Simulation summary

Formula, Symmetry, System, lab value, Theory, Remark, Result
BST50, "I4mm, #107", -, -, GGA-PBE, doubtful: the cell's symmetry or starting geometry may have kept it from a lower structure, electron band mass 0.64 mₑ
stishovite (silica), -, -, -, PBE+D3(BJ), doubtful: it includes the strain energy of another functional's geometry, energy per atom referenced to the P6322 structure 65.03 meV per atom
RuSTe, "Cm, #8", +1% biaxial strain in the (001) plane, -, GGA-PBEsol, -, largest Te–ligand distance in the first coordination shell 2.866 Å; lattice strain perpendicular to the (001) planes -1.015 %
ordered Hf0.25Zr0.75O2, "P-4m2, #115", -1.5% biaxial strain in the (001) plane, -, GGA-PBEsol, -, lattice strain perpendicular to the (001) planes 0.699 %
ordered PbGe0.5Sn0.5, "R3m, #160", -, -, GGA-PBE, -, mean atomic volume 36.6 Å³ per atom
CdSnP2, R3m, -2.4% uniaxial strain along [1-100], "unstrained CdSnP2 (chalcopyrite, I-42d): density = 4.85 g/cm³ (298 K, X-ray)", GGA-PBEsol, -, lattice parameter a 4.108 Å; cell parameter along the c axis 20.27 Å; ρ_calc 4.837 g/cm³; nearest-neighbor distance averaged over all atoms 2.492 Å; minimum distance from Cd to its nearest neighbors 2.478 Å; largest Cd–ligand distance in the first coordination shell 2.623 Å
ScLa3O6, "R3, #146", -, -, GGA-PBE, -, electron band mass 0.80 mₑ
AlGa2ScN4, "P3m1, #156", at 8 GPa, -, PET-OMAD-S (machine-learned potential), -, mean atomic volume 11.3 Å³ per atom